DFT results

r2SCAN+D4 run on Pt2GaSe6 (No. 12) finished: elastic shear modulus = 28 GPa, Young's modulus (Y) = 71 GPa
r2SCAN meta-GGA run on Sc2Mg2Zr2Nb4NiAl9 (No. 166) finished: elastic shear modulus = 81 GPa, Young's modulus (Y) = 197 GPa
r2SCAN meta-GGA run on Ba3Cd4O7 (No. 12) finished: elastic shear modulus = 41 GPa, Young's modulus (Y) = 109 GPa
r2SCAN+rVV10 run on orthorhombic GeS finished: elastic shear modulus = 24 GPa, Young's modulus (Y) = 56 GPa
r2SCAN meta-GGA run on Th3Si4 (No. 71) finished: elastic shear modulus = 52 GPa, Young's modulus (Y) = 133 GPa
r2SCAN meta-GGA run on Co4IrPt4 (Cmcm) finished: elastic shear modulus = 87 GPa, Young's modulus (Y) = 232 GPa
r2SCAN meta-GGA run on CdScTeS (No. 139) finished: elastic shear modulus = 19 GPa, Young's modulus (Y) = 50 GPa
r2SCAN meta-GGA run on Nd4Ni4In (No. 71) finished: elastic shear modulus = 22 GPa, Young's modulus (Y) = 61 GPa
r2SCAN meta-GGA run on Sc3Zr3Ni2 (No. 8) finished: elastic shear modulus = 33 GPa, Young's modulus (Y) = 87 GPa
r2SCAN+rVV10 run on LiSn2Te3 (P-3m1) finished: elastic shear modulus = 18 GPa, Young's modulus (Y) = 47 GPa
r2SCAN meta-GGA run on Sc2Hf3N6 (No. 12) finished: elastic shear modulus = 142 GPa, Young's modulus (Y) = 343 GPa
r2SCAN meta-GGA run on RbMg6(BF4)F12 (P21/m) finished: elastic shear modulus = 27 GPa, Young's modulus (Y) = 68 GPa